DFT results

RPBE on r2SCAN geometries gives P on W's site in amorphous W36Si14N50 (mean over sites) (remark: not checked against measurements; a learned potential made the glass; some hops don't start from their lowest state; the glass settled further at some sites; sites were chosen for an easy hop of the host's atom) an activation barrier for a jump into an adjacent vacant W site of 0.95 eV.